Calculated properties

| compound | space group | functional | shear modulus [GPa] | Young's modulus [GPa] |
|---|---|---|---|---|
| GaZnAsPo | P6_3mc, #186 | DFT (r2SCAN) | 29 | 74 |
| Al8Fe7 | P4/mmm, #123 | DFT-PBEsol | 92 | 232 |